First-principles data

BN in F-43m, at 12 GPa by PET-MAD-S 1.6 (machine-learned potential) → average lattice thermal conductivity at 300 K 996.2 W m-1 K-1, average lattice thermal conductivity of the isotopically pure crystal at 300 K 1929 W m-1 K-1 [measured: BN (cubic, F-43m) at ambient pressure: thermal conductivity 6 W/(cm K) (polycrystal)]
AlBP$_{2}$ in R3m by GLLB-SC → average electron effective mass 0.34 m_e
TiAgAl2 in P-6m2 by DFT (LDA) → formation energy -0.25 eV atom⁻¹
AgNi2Sn in Fm-3m by DFT-PBEsol (remark: without LO-TO splitting) → highest-frequency Γ mode without LO–TO splitting 210 cm^-1
scheelite-type zirconium silicate by DFT-PBE (remark: doubtful) → average electron effective mass 3.74 m_e
magnesium cyanamide in R$\bar{3}$m by DFT-PBEsol (remark: without LO-TO splitting) → highest-frequency Γ mode without LO–TO splitting 2146 cm^-1
In$_{2}$Na in Fd$\bar{3}$m by DFT (r2SCAN) → volume 27.3 Å³ per atom
AlBAs2 in P-4m2, +1% uniaxial strain along [100] by optB88-vdW → energy relative to the unstrained structure 0.892 meV atom⁻¹, σ$_{uniaxial}$ (tensile > 0) 1.513 GPa